Q: What does r²SCAN give for ScMn4Pd15 (space group P4/mmm)?
A: The magnetic moment is 0.00 μB/atom.

Task: estimate the r²SCAN result for Y5Co5In (space group Cmcm).
Answer: magnetic moment 0.00 μB/atom